| compound | space group | case | method | result |
|---|---|---|---|---|
| Ta2NbWMo2 | Cmm2 | -0.5% biaxial strain in the (100) plane | r2SCAN | lattice constant a 3.235 Å; lattice constant b 4.599 Å; lattice constant c 13.40 Å; density 13.83 g/cm³; mean distance to the nearest neighbour 2.753 Å; shortest distance from Nb to its first shell of neighbours 2.760 Å |
| HfNbN2 | P-6m2 | biaxially strained by +0.5% in the (0001) plane | PET-OMat-S (machine-learned potential) | energy relative to the unstrained cell 1.001 meV/atom; mean in-plane stress, positive in tension 2.818 GPa |
| GeSi5N8 | Pm | biaxially strained by -1.2% in the (001) plane | vdW-DF-cx | electron effective mass 0.76 electron masses |
| Nb4C3Hf | P63/mmc | +3% biaxial strain in the (0001) plane, other dimensions held | PBEsol | mean distance to the nearest neighbour 2.342 Å; shortest distance from Nb to its first shell of neighbours 2.190 Å; longest distance from Nb to its first shell of neighbours 2.273 Å |
| Cu2MnGaSe4 | I-4 | -0.5% uniaxial strain along [001] | PBEsol | magnetic moment 0.50 μB per atom |
| simple cubic Sn | - | - | PBE | density of states within about 0.4 eV of the Fermi level 0.546 states/eV per atom; highest zone-centre vibration of the computed cell 103.9 cm⁻¹ |
| W2ZrN3 | P3m1 | at the lattice parameters of W2MoN3 | PW91 | density of states within about 0.4 eV of the Fermi level 0.470 states/eV per atom |
| K2MgHfO4 | C2/m | +1% [001] uniaxial strain | PBE0@PBE | computed band gap 6.38 eV |